Calculated properties

amorphous In-Ga-O with In:Ga = 1:5, Ga atom (bonded to 4 O; to 5 O without the defect; 2.26 Å from the defect) at an O vacancy (charge 0; the missing O was bonded to 1 In and 2 Ga; nearest metals Ga at 1.5 Å, In at 1.8 Å, Ga at 2.3 Å, Ga at 3.2 Å and Ga at 3.4 Å) by HSE06 on r²SCAN geometries (remark: such values missed their lab check; a learned potential made the glass) → C_Q(⁷¹Ga) 23.4 MHz
added fluorine atom in amorphous Ta50Si20N30, average over simulation cells by r²SCAN on a learned potential's geometries (remark: a learned potential made the glass; too high, as those sites weren't relaxed in DFT) → median energy of its other sites above the most stable 2.46 eV
α-Ga2O3 (R-3c) with Sb at 6.25% of the Ga positions and a dopant density of 2.6 × 10²¹ /cm³, periodic charge-neutral doping, pristine r2SCAN lattice constants, SOC not included by TASK on r²SCAN geometries (remark: not checked against measurements) → calculated mean energy of the Sb s level in the gap above the valence band edge 2.95 eV, calculated minimum energy of the Sb s in-gap band above the VBM 2.67 eV, calculated top of the Sb s level in the gap above the valence band edge 3.01 eV, Sb s defect-level occupancy in the gap 100 %, fraction of the Sb s level in the band gap residing on Sb 35 %
rutile titanium dioxide, Al–F complex (Al_{Ti}–F_{O}), charge -1, spin 1/2, about C1 symmetry, nucleus: O with 1 Al at 1.88 Å and 2 Ti at 1.89 to 1.98 Å, 1.98 Å from the atom with the most spin by r²SCAN on HSE06 geometries (remark: in a test radical the isotropic part was over 25% off the all-electron value) → ¹⁷O Fermi contact term 2.56 MHz, anisotropic part b of the ¹⁷O hyperfine interaction (A∥ = a_iso + 2b) 0.29 MHz
alpha-aluminum oxide, Hf–H complex (Hf_{Al}–H_{i}), M_tot = 0 μ_B at q = 0, M_tot = 1 μ_B at q = -1 by r²SCAN (remark: from an extrapolated curve; such values missed their lab check) → relaxation energy in charge state -1, from the equilibrium geometry of charge state 0 1.08 eV, Huang–Rhys factor on the q = -1 potential energy surface, starting from the q = 0 structure 15
HfSiO4 [I41/amd], Si on Hf's site next to Y on Hf's site, charge -2, spin 1/2, about C1 symmetry, nucleus: O with 2 Si at 1.65 to 1.70 Å and 1 Y at 2.39 Å, 1.7 Å from the atom with the most spin by HSE → ¹⁷O Fermi contact term -64.3 MHz, anisotropic part b of the ¹⁷O hyperfine interaction (A∥ = a_iso + 2b) -7.22 MHz, ¹⁷O quadrupole coupling constant -5.81 MHz, η_Q 0.17, spin density integrated over the atom's Voronoi cell 0.044 electrons, s contribution to the site's PAW-sphere spin magnetisation 0.007 electrons
[Fe(C4H4O6)(OH)(H2O)3]⁻(aq), distorted trigonal bipyramidal, quintet, ligand bound by 1 carboxyl O, protonated at alcohol O ×2; ligand, in any protonation state: L-tartrate by ωB97M-V/SMD//B3LYP-D4 with no outer waters → Wiberg bond order between iron and the coordinated carboxyl oxygen 0.21, Fe–OH Wiberg bond index 0.40, smallest Wiberg bond order among the Fe–OH2 bonds 0.13, max. WBI(Fe–OH2) 0.16
amorphous InGaZnO4 with 6.9 OH per nm², band of the O-H stretch of hydrogen-bonded OH bonded to Ga and In (one mode per cell) at the reacting site before the step O-GaMe2* + H2O → O-GaMe(OH)* + CH4 (earlier: GaMe3 binds at O-H and loses Me as CH4), 1.2 nm² cell by GGA-PBEsol (remark: not checked against measurements; one small patch, and a learned potential made the glass; noisy force constants; rough, from few k-points) → sum of the two in-plane components of the infrared intensity per cell 1700 km/mol
cubic BN (F-43m) with Sn on 3.12% of the B sites (2.7×10²¹ cm⁻³), periodic array of neutral dopants, at the undoped r2SCAN lattice by r²SCAN (remark: the same calculation in HSE06 missed its lab check) → SOC-induced change in the optical effective mass (undoped host, rigid-band approximation, same electron concentration) 0.0 %
the reactant complex of the gas-phase protolysis Ti(CH3)Cl3 + CH3CH(CH3)OH → Ti(CH3CH(CH3)O)(CH3)Cl2 + HCl, singlet by r²SCAN-D4//ωB97X-D3(BJ) (remark: not checked against measurements) → H(298 K) − ΣH(free reactants, 298 K) -49.1 kJ/mol
bare Cu(111) facet, reaction NMe2* + H* → HNMe2 (ligand's removal by adsorbed hydrogen; following HNMe2 → NMe2* + H*), surface cell area 0.88 nm² by RPBE//r²SCAN+rVV10 (remark: not checked against measurements) → ΔE to the non-interacting products (reaction energy) -1.00 eV, ΔE(ads. products), pre-desorption reaction energy -1.02 eV, E_des of the gaseous product 0.02 eV
Si–O bond cleavage in the low-k organosilicate cluster model Si(CH3)(OH)2–OSi(OH)3 by OH⁻ with N(CH3)4⁺ in aqueous solution, 1 M pre-complexed etchant, +3 explicit H2O, associative route by ωB97M-V/SMD//B3LYP-D4 (remark: this method missed its lab check) → Gibbs free energy of association of the separated reactants into the reactant complex at 25 °C -32.1 kJ/mol, Gibbs free energy of the first transition state (Si-O bond formation) relative to the separated reactants at 25 °C 28.8 kJ/mol, Gibbs energy of the addition intermediate at 25 °C measured from the isolated reactants 13.2 kJ/mol, Gibbs energy of the Si–O cleavage transition state (TS2) at 25 °C measured from the reactants at infinite separation 32.9 kJ/mol, relative free energy of the product complex (PC) at 25 °C, with the sum of the isolated reactants set to zero -19.6 kJ/mol
reactant complex of the gas-phase oxidative addition Pt(acac)2 + CH3OH → PtH(CH3O)(acac)2, singlet; acac: acetylacetonate by ωB97X-D3(BJ) → d(O–H) for the bond broken by the reaction 0.97 angstrom, O-H Mayer bond order (bond broken by the reaction) 0.95, distance between the Pt and O atoms that become bonded in the reaction 3.97 angstrom, Pt-O Mayer bond order (bond formed by the reaction) 0.00, distance between the Pt and H atoms that become bonded in the reaction 3.20 angstrom, Pt-H Mayer bond order (bond formed by the reaction) 0.00
carbon on the oxygen site with added hydrogen near the interface of a-HfO2 on a-InGaZn4O7, distance from interface 1 into the amorphous HfO2: 0.2 Å by TASK (remark: one site in one model; the glass itself may hold the carrier; the passivant doesn't stay bonded at the defect; includes a wider rearrangement of the stack; an unsure charge correction; the same calculation in HSE06 missed its lab check) → E_t − E_v (+7/+5), a-InGaZn4O7 1.28 eV
stibnite antimony sulfide [Pnma], interstitial Al atom (Al_{i}) by HSE (remark: this charge state isn't settled) → closest aluminum–sulfur distance, charge state +3 2.22 angstrom, closest aluminum–sulfur distance, charge state +1 2.23 angstrom
Al3 Ni2 [P-3m1], vacancy-assisted Zn migration, on the Al sublattice, in a pair with one Al vacancy by RPBE on r²SCAN geometries (remark: not checked against measurements) → E_b(solute–vacancy), with E_b > 0 for attraction 0.01 eV
monoclinic hafnia, Ta–H complex (Ta_{Hf}–H_{i}), spin-polarized, total moment 1 μB at charge state -1 and 2 μB at charge state -2, not the lowest-energy structure but a metastable one at charge state -1 by HSE (remark: the pair isn't bound at some charges) → charge-state transition level (1-/2-) referenced to the VBM 5.31 eV, charge-state transition level (1-/2-) under the CBM 0.41 eV
amorphous In-Ga-Zn oxide (In:Ga:Zn = 2:3:1), O atom (neighbours Zn at 2.01 Å (which has 3 O), In at 2.12 Å (5 O), In at 2.15 Å (6 O), In at 2.30 Å (6 O); 2.71 Å from the defect) at an O vacancy (charge 0; the missing O was bonded to 2 In, 1 Ga and 1 Zn; nearest metals Zn at 1.6 Å, Ga at 1.7 Å, In at 2.4 Å, In at 2.6 Å and In at 3.5 Å), 1 eV broadening, energy scale calibrated to ZnO's measured peak by r²SCAN with half a core hole (remark: not checked against measurements; a learned potential made the glass) → O K-edge XANES peak height (absolute cross section, peak 1 of 3) 1.22 Mb, cross section at the 2nd of 3 maxima in the O K-edge NEXAFS 0.93 Mb, O K-edge XANES intensity at the top of peak 3 of 3 (as a cross section) 0.47 Mb
one Se atom on free-standing graphene with a divacancy whose 4 rim atoms each carry one H by HSE06-D3(BJ) on r²SCAN+rVV10 geometries (remark: r2SCAN+rVV10 missed the one such barrier measured; the atom probably desorbs more easily than it passes; partly strain, at r2SCAN+rVV10's lattice constant) → through-sheet diffusion barrier measured from the landing position 2.20 eV
pristine Cu2O(111), F atom (in C5HF6O2; bonded to C; one of 6 alike) of reacted hexafluoroacetylacetone (enol) (split into C5HF6O2 (on Cu) and H (on O)), adsorbed at a surface density of 0.81 × 10¹⁴ per cm² by r²SCAN+rVV10 (remark: another termination may be more stable; the surface is metastable, as it has a lower form; includes a rearrangement of the slab; other products may be lower) → length of the F–C bond 1.34 angstrom, perpendicular height above the outermost heavy atom of the adsorbate-free substrate 3.0 angstrom
rhodium metal [Fm-3m], Ti_Rh-O_i pair, supercell with 108 lattice sites by r²SCAN → Ti–O interatomic distance (most energetically favourable geometry identified) 1.87 angstrom
one Pb atom on an unsupported 1H-MoS2 monolayer in which a single Mo is replaced with Re by rev-vdW-DF2 on r²SCAN+rVV10 geometries (remark: the same calculation in r2SCAN+rVV10 missed its lab check) → binding energy at the most stable site, relative to the free atom (positive = bound) 1.20 eV, energy of the transition state for crossing the sheet, with the free atom as zero 5.06 eV, ΔE at the most stable site, relative to an adatom on the defect-free sheet -0.04 eV, ΔE_TS for passing through the sheet (ref. adatom on pristine sheet) 6.23 eV
α-quartz silica, Al–Na complex (Al_{Si}–Na_{i}), charge +1, spin 1/2, about C1 symmetry, nucleus: Si with 4 O at 1.59 to 1.68 Å, 1.68 Å from the atom with the most spin by DD-PBE0 on HSE06 geometries (remark: HSE06, which gave the structure, may spread the hole too far; the isotropic part lacks core polarization) → Si-29 contact hyperfine constant 28.4 MHz, A_dip(²⁹Si) (A∥ = A_iso + 2A_dip) -0.65 MHz
(In, Nb) co-doped CaTiO3 perovskite (1 In and 1 Nb on Ti sites per 8 f.u.), stress-free P1 cell, most stable ordering found, pseudocubic frame with a ≤ b ≤ c by PBEsol on r²SCAN+rVV10 geometries (remark: not checked against measurements) → avg. Ca Born effective charge (BEC, aa component) 2.40 e, bb component of the Born effective charge tensor averaged over Ca sites 2.44 e, mean Born effective charge Z*_cc of Ca 2.49 e, avg. Ti Born effective charge (BEC, aa component) 6.54 e, bb component of the Born effective charge tensor averaged over Ti sites 6.38 e, mean Born effective charge Z*_cc of Ti 6.38 e
phosphorus [Cmce], black phosphorus structure, a < c < b, uniaxial tension along [100], other stresses relaxed by optB88-vdW → true stress σ at a tensile strain of 15% 12.4 GPa, true stress σ at a tensile strain of 17.5% 14.1 GPa, true stress σ at a tensile strain of 20% 15.7 GPa
bare GaP(110), etch step *PH2 + *PH → *P + PH3(g) (PH3 forming from PH2 and a neighbouring PH; once the site has reacted with 3 HF), 1.25 nm² cell by transition-state theory on r²SCAN+rVV10 (remark: not checked against measurements; the initial surface may have a lower form; the products lie above the transition state) → common logarithm of the barrier-crossing rate coefficient in s⁻¹ at 25 °C 0.7, common logarithm of the barrier-crossing rate coefficient in s⁻¹ at 250 °C 6.1, common logarithm of the barrier-crossing rate coefficient in s⁻¹ at 600 °C 8.9
amorphous In-Ga-Zn oxide (In:Ga:Zn = 3:1:1), O atom (bonded to 2 In and 2 Zn; 2.22 Å from the defect) at interstitial H (charge -1; as H on metal; nearest metals Zn at 1.7 Å, In at 1.8 Å, Zn at 2.8 Å, Ga at 3.1 Å and In at 3.2 Å) by HSE06 on r²SCAN geometries (remark: such values missed their lab check; a learned potential made the glass; usually not the lowest form at this charge) → ¹⁷O quadrupole coupling C_Q (eQV_zz/h) 3.08 MHz
orthorhombic (Pca2_1) Hf0.5Zr0.5O2(111) ferroelectric capacitor with Ru(0001) electrodes at zero bias, 6 cation planes thick, ordered alloy, hcp Ru strained to fit the film, single domain, polarization counted from cubic fluorite, with Ga in place of all the outermost cations and 1/2 O removed for each outermost cation at its top interface, polarized toward the top interface, at the interface that the polarization points away from by r²SCAN+rVV10 (remark: not checked against measurements; an interface reacted) → 2D density of O(film)···Ru(electrode) close contacts 11.0 per nm², minimum distance between O in the film and Ru in the electrode 1.98 angstrom, avg. contact length, film O to electrode Ru 2.17 angstrom, 2D density of Zr(film)···Ru(electrode) close contacts 17.7 per nm², minimum distance between Zr in the film and Ru in the electrode 2.99 angstrom, avg. contact length, film Zr to electrode Ru 3.47 angstrom
amorphous indium gallium zinc oxide with an atomic ratio of In:Ga:Zn = 1:4:1, O atom (bonded to 2 Ga and 1 Zn; 3.59 Å from the defect) at interstitial H (charge -1; as H on metal; nearest metals Ga at 1.7 Å, Zn at 1.9 Å, Zn at 2.6 Å, Ga at 3.1 Å and Ga at 3.3 Å) by LAK on r²SCAN geometries (remark: such values missed their lab check; a learned potential made the glass; usually not the lowest form at this charge) → ¹⁷O quadrupole coupling C_Q (eQV_zz/h) 4.32 MHz
an Al vacancy near the interface of pseudomorphic Al0.5Ga0.5N on GaN(0001), 6.0 Å into the Al0.5Ga0.5N from interface 2, the N face, (000-1), of GaN against Al0.5Ga0.5N, at a site bonded to 4 N by TASK (remark: one site in one model; one charge is only metastable; the defect moves or rebonds away from this site; not converged with the cell's size; the same calculation in HSE06 missed its lab check) → E(+4/+3) − E_V, with E_V of GaN -0.72 eV, E(+3/0) − E_V, with E_V of GaN -0.06 eV
monoclinic zirconium dioxide [P21/c], substitutional Mg on the Zr site (Mg_{Zr}), M_tot = 2 μ_B at q = +2, M_tot = 1 μ_B at q = +1 by HISS (remark: the same atoms are lower as another defect; such values missed their lab check) → 0 K emission peak width (FWHM) for capture of a CBM electron by the +2 charge state 0.60 eV
pristine rutile GeO2(110), recoil ejection of Ge from the surface, Ge atom 1.09 Å below the topmost atom, with 6 Ge-O bonds to the surface, recoil along the outward surface normal, 1.07 nm² cell, 0 K by HSE06 on r²SCAN geometries (remark: not checked against measurements) → frozen-geometry removal energy E_rem of neutral Ge 16.07 eV